SnGeO<sub>4</sub> (space group Pmn2<sub>1</sub>), -2.4% biaxial strain in the (001) plane by GW (G₀W₀@PBEsol) => calculated minimum vertical band gap 2.563 eV